Calculated properties

polar Pca2₁ ZrO2 containing Lu on 12.5% of cation sites together with compensating O-site vacancies on 3.12% of O sites, fully relaxed at zero stress, one Zr28Lu4O62 special quasirandom structure, uniform switching path that exchanges the polar and spacer layers
functional: r2SCAN
remark: not checked against measurements
barrier height for polarization switching: 28.7 meV per formula unit
relative energy of the reversed state (initial state = 0, dopants not redistributed): 27.4 meV per formula unit
ferroelectric polarization Ps along c, half of the total reversal 2P_s: 39.7 μC/cm²

wurtzite GaN with 8.33% Gd on the cation sublattice, biaxially strained (-3%) (0001) film, single Ga44Gd4N48 SQS, coherent polarization reversal through the layered hexagonal phase
functional: r2SCAN
remark: not checked against measurements
barrier height for polarization switching: 570.1 meV per formula unit
relative energy of the reversed state (initial state = 0, dopants not redistributed): 0.3 meV per formula unit

wurtzite Al0.83Sc0.17N with 8.33% Gd on the cation sublattice, unstressed, one Al36Sc8Gd4N48 SQS, uniform polarity inversion across the flat-layer hexagonal state
functional: HSE06 on r2SCAN+rVV10 geometries
remark: not checked against measurements
barrier height for polarization switching: 167.5 meV per formula unit

polar orthorhombic (Pca21) HfO2 with Lu on 12.5% of the cation sites and Ta on 12.5% of the cation sites, stress-free, one quasi-random Hf24Lu4Ta4O64 cell, uniform polarization reversal with the polar and spacer layers swapping roles
functional: PBEsol
remark: not checked against measurements; another path to the same state is lower
barrier height for polarization switching: 72.4 meV per formula unit

wurtzite AlN with In on 25% of the cation sites, with the dopants confined to every second basal plane, stress-free, Al36In12N48 cell, uniform polarization reversal through the layered hexagonal structure
functional: HSE06 on r2SCAN+rVV10 geometries
remark: not checked against measurements
barrier height for polarization switching: 381.4 meV per formula unit

polar orthorhombic (Pca21) HfO2 with Ce on 18.8% of the cation sites, no applied stress, one quasirandom Hf26Ce6O64 supercell, lowest-energy route found for polarity inversion of 32 f.u., path unconstrained
functional: r2SCAN+rVV10
remark: not checked against measurements; the saddle is unconfirmed
barrier height for polarization switching: 25.7 meV per formula unit

wurtzite AlN with 41.7% Gd on the cation sublattice, no applied stress, one quasirandom Al28Gd20N48 supercell, lowest-energy route found for polarity inversion of 48 f.u., path unconstrained
functional: r2SCAN+rVV10
remark: not checked against measurements
barrier height for polarization switching: 32.6 meV per formula unit

wurtzite AlN with Cr on 41.7% of the cation sites, stress-free, one quasi-random Al28Cr20N48 cell, uniform polarization reversal through the layered hexagonal structure
functional: r2SCAN+rVV10
remark: not checked against measurements; an electronic state is unsure; a structure has almost no gap, so the k-mesh may be too coarse
barrier height for polarization switching: 18.9 meV per formula unit
relative energy of the reversed state (initial state = 0, dopants not redistributed): -3.4 meV per formula unit

polar orthorhombic (Pca21) Hf0.5Zr0.5O2, (111) layer under equibiaxial strain of +3%, one Hf16Zr16O64 special quasi-random cell, domain-wall-free switching with interchange of spacer and polar sublayers
functional: r2SCAN+rVV10
remark: not checked against measurements; another path to the same state is lower
barrier height for polarization switching: 52.6 meV per formula unit

wurtzite GaN with 50% Er on the cation sublattice, unstressed, one Ga24Er24N48 SQS, uniform polarity inversion across the flat-layer hexagonal state
functional: HSE06 on r2SCAN+rVV10 geometries
remark: not checked against measurements
barrier height for polarization switching: 149.1 meV per formula unit

polar Pca2₁ HfO2 containing Ba on 3.12% of cation sites together with compensating O-site vacancies on 1.56% of O sites, (111) film with εxx = εyy = -1% in the film plane, one Hf31BaO63 SQS supercell, all polar units switched together via the tetragonal phase
functional: HSE06 on r2SCAN+rVV10 geometries
remark: not checked against measurements
barrier height for polarization switching: 72.3 meV per formula unit

wurtzite AlN with 33.3% Gd on the cation sublattice, unstressed, one Al32Gd16N48 SQS, uniform polarity inversion across the flat-layer hexagonal state
functional: PBEsol
remark: not checked against measurements
barrier height for polarization switching: 208.9 meV per formula unit
relative energy of the reversed state (initial state = 0, dopants not redistributed): 2.2 meV per formula unit

wurtzite-type Al0.67Sc0.33N containing Ge at 18.8% of cation sites and charge-balancing cation vacancies at 6.25% of cation sites, no applied stress, one quasirandom Al20Sc16Ge9N48 supercell, lowest-energy route found for polarity inversion of 48 f.u., path unconstrained
functional: HSE06 on r2SCAN+rVV10 geometries
remark: not checked against measurements
barrier height for polarization switching: 48.8 meV per formula unit

Y/F co-substituted polar orthorhombic Hf0.5Zr0.5O2, Y at 6.25% of the cation sublattice and F at 3.12% of the anion sublattice, no applied stress, one quasirandom Hf15Zr15Y2O62F2 supercell, lowest-energy route found for polarity inversion of 32 f.u., path unconstrained
functional: r2SCAN+rVV10
remark: not checked against measurements
barrier height for polarization switching: 47.6 meV per formula unit

HfO2 (polar orthorhombic, Pca2_1) co-doped with La on 3.12% and Gd on 3.12% of cation sites, with charge-compensating vacancies on 1.56% of the O sublattice, fully relaxed at zero stress, one Hf30LaGdO63 special quasirandom structure, uniform switching path that exchanges the polar and spacer layers
functional: HSE06 on r2SCAN+rVV10 geometries
remark: not checked against measurements; may be too low, as this method's own top may lie elsewhere; another path to the same state is lower
barrier height for polarization switching: 47.2 meV per formula unit

polar orthorhombic (Pca21) Hf0.5Zr0.5O2 with Al on 6.25% of the cation sites, Si on 3.12% of the cation sites and compensating vacancies on 1.56% of the O sites, stress-free, one quasi-random Zr15Hf14Al2SiO63 cell, uniform polarization reversal with oxygen crossing the cation planes, through Pbcm
functional: HSE06 on r2SCAN+rVV10 geometries
remark: not checked against measurements; the polar phase is strongly distorted
barrier height for polarization switching: 177.4 meV per formula unit

HfO2 (polar orthorhombic, Pca2_1) co-doped with Y on 3.12% and Sc on 3.12% of cation sites, with charge-compensating vacancies on 1.56% of the O sublattice, unstressed, one Hf30YScO63 SQS, uniform polarization inversion, polar → tetragonal → reversed polar
functional: PBEsol
remark: not checked against measurements
barrier height for polarization switching: 62.2 meV per formula unit
relative energy of the reversed state (initial state = 0, dopants not redistributed): 9.3 meV per formula unit
ferroelectric polarization Ps along c, half of the total reversal 2P_s: 50.3 μC/cm²

wurtzite-type GaN containing Ti at 12.5% of cation sites and charge-balancing cation vacancies at 4.17% of cation sites, no applied stress, one quasirandom Ga40Ti6N48 supercell, lowest-energy route found for polarity inversion of 48 f.u., path unconstrained
functional: r2SCAN+rVV10
remark: not checked against measurements
barrier height for polarization switching: 106.2 meV per formula unit

polar orthorhombic (Pca21) HfO2, stress-free, lowest unconstrained path found for polarization reversal in 32 formula units
functional: LDA
remark: not checked against measurements
barrier height for polarization switching: 59.7 meV per formula unit

polar orthorhombic (Pca21) HfO2 with Ti on 6.25% of the cation sites, (111) film at 0% biaxial strain, one quasi-random Hf30Ti2O64 cell, lowest unconstrained path found for polarization reversal in 32 formula units
functional: r2SCAN
remark: not checked against measurements
barrier height for polarization switching: 52.0 meV per formula unit

wurtzite Al0.75Sc0.25N with 12.5% La on the cation sublattice, unstressed, one Al30Sc12La6N48 SQS, uniform polarity inversion across the flat-layer hexagonal state
functional: LDA
remark: not checked against measurements
barrier height for polarization switching: 125.4 meV per formula unit
relative energy of the reversed state (initial state = 0, dopants not redistributed): 17.6 meV per formula unit
ferroelectric polarization Ps along c, half of the total reversal 2P_s: 106.7 μC/cm²

wurtzite-type GaN containing Si at 6.25% of cation sites and charge-balancing cation vacancies at 2.08% of cation sites, unstressed, one Ga44Si3N48 SQS, uniform polarity inversion across the flat-layer hexagonal state
functional: r2SCAN+rVV10
remark: not checked against measurements
barrier height for polarization switching: 459.8 meV per formula unit
relative energy of the reversed state (initial state = 0, dopants not redistributed): -0.1 meV per formula unit
ferroelectric polarization Ps along c, half of the total reversal 2P_s: 136.0 μC/cm²

polar Pca2₁ Hf0.5Zr0.5O2 containing La on 6.25% of cation sites together with compensating O-site vacancies on 1.56% of O sites, biaxially strained (0%) (111) film, single Hf15Zr15La2O63 SQS, coherent polarization reversal, O-crossing path through Pbcm (cation planes traversed)
functional: HSE06 on r2SCAN+rVV10 geometries
remark: not checked against measurements
barrier height for polarization switching: 163.8 meV per formula unit

polar orthorhombic (Pca21) ZrO2, (111) film, biaxial strain ε = +2%, uniform switching, tetragonal pathway
functional: HSE06 on r2SCAN+rVV10 geometries
remark: not checked against measurements
barrier height for polarization switching: 27.6 meV per formula unit